Calculated properties

Ti$_2$MoAl$_5$ (P4/mmm), Hf replacing Ti (site 2 of 2), 1/8 substitution
functional: MACE-MPA-0 (machine-learned potential)
ΔE$_{sub}$: 0.28 eV

Au4InSn5 (C2/m), Ag substituting for Au (next to 2 In and 4 Sn), 1 in 20
functional: r2SCAN meta-GGA
ΔE$_{sub}$: 0.61 eV

MnAl$_6$ (Cmcm), Au replacing Al (site 1 of 3), 1/24 substitution
functional: r2SCAN meta-GGA
ΔE$_{sub}$: -0.01 eV

ZrPd5Zn4 (P4/mmm), Hg substituting for Zn (site 2 of 2), 1 in 16
functional: DFT (PBEsol)
ΔE$_{sub}$: 1.04 eV

L12 CoPt$_3$, Ga replacing Pt, 1/24 substitution
functional: r2SCAN meta-GGA
ΔE$_{sub}$: -0.96 eV

Ba$_4$AgAuO$_6$ (Cmcm), Cl replacing O (site 3 of 3), 1/12 substitution
functional: DFT (PBEsol)
ΔE$_{sub}$: 1.71 eV

Sn$_2$PtSe$_6$ (C2/m), Cl replacing Se (next to 1 Pt and 2 Sn), 1/18 substitution
functional: rev-vdW-DF2
remark: doubtful: it includes the strain energy of another functional's geometry
ΔE$_{sub}$: -0.53 eV

CuSnSb (F$\bar{4}$3m), Ni replacing Cu, 1/8 substitution
functional: DFT (PBEsol)
remark: doubtful
ΔE$_{sub}$: -0.58 eV

Tl$_2$Au$_4$S$_3$ (Pmmn), Ni replacing Au (site 2 of 2), 1/16 substitution
functional: MACE-MPA-0 (machine-learned potential)
ΔE$_{sub}$: 0.54 eV

YFe6Si6 (P6/mmm), Ge substituting for Si (site 2 of 3), 1 in 18
functional: DFT (PBEsol)
ΔE$_{sub}$: 0.62 eV

kesterite Cu$_2$ZnSnSe$_4$, Sc replacing Cu (site 1 of 2), 1/10 substitution
functional: SOGGA
remark: doubtful: it includes the strain energy of another functional's geometry
ΔE$_{sub}$: -1.48 eV

Hg2Zn3Se5 (Cm), Ga substituting for Zn (site 1 of 3), 1 in 9
functional: HSE06 hybrid DFT
remark: doubtful: it includes the strain energy of another functional's geometry
ΔE$_{sub}$: 1.29 eV

Pt$_3$Ni$_4$Ge$_4$ (P3m1), Fe replacing Pt (14-fold site), 1/9 substitution
functional: r2SCAN meta-GGA
remark: doubtful
ΔE$_{sub}$: 0.67 eV

Ba$_2$CaAl$_2$As$_4$ (P$\bar{1}$), Hg replacing Al, 1/8 substitution
functional: DFT (PBEsol)
ΔE$_{sub}$: 0.96 eV

hP12-WB2 (P63/mmc), Ga substituting for W, 1 in 16
functional: DFT (PBEsol)
ΔE$_{sub}$: 3.13 eV

NaLaTl2I6 (R3), Li substituting for Na, 1 in 4
functional: r²SCAN+rVV10
ΔE$_{sub}$: 0.22 eV

La$_2$TiIr$_4$Ge$_3$ (C222), Cu replacing Ir (site 1 of 3), 1/12 substitution
functional: TM
remark: doubtful: it includes the strain energy of another functional's geometry
ΔE$_{sub}$: 1.13 eV

monoclinic Pt$_3$Si, Pb replacing Si, 1/8 substitution
functional: DFT (PBEsol)
ΔE$_{sub}$: 2.81 eV

SrPd$_2$SnAs (Cmme), Si replacing As, 1/6 substitution
functional: PET-OMAD-S (machine-learned potential)
ΔE$_{sub}$: 0.11 eV

ordered Ga$_{0.8}$Al$_{0.2}$N (Imm2), As replacing N (next to 4 Ga), 1/25 substitution
functional: WC
remark: doubtful: it includes the strain energy of another functional's geometry
ΔE$_{sub}$: 2.77 eV

Ba2Mg17 (R-3m), Sr substituting for Ba, 1 in 4
functional: r²SCAN-L
remark: doubtful: it includes the strain energy of another functional's geometry
ΔE$_{sub}$: 0.20 eV

Nb$_3$MoAl$_2$C$_2$ (P3m1), Cr replacing Nb (site 1 of 3), 1/12 substitution
functional: MACE-MPA-0 (machine-learned potential)
ΔE$_{sub}$: 1.18 eV

Ca$_3$V$_2$O$_8$ (C2/m), Ir replacing Ca (site 1 of 2), 1/12 substitution
functional: r²SCAN+rVV10
remark: doubtful: it includes the strain energy of another functional's geometry
ΔE$_{sub}$: 8.90 eV

Sc$_5$Ge$_3$ (P6$_3$/mcm), Hf replacing Sc (8-fold site), 1/20 substitution
functional: r2SCAN meta-GGA
ΔE$_{sub}$: 0.52 eV